First-principles data

With DFT (LDA), we obtain for the (001) surface of KZrF5 in Immm (13.7 Å film) a conduction band minimum below the vacuum level of 3.51 eV.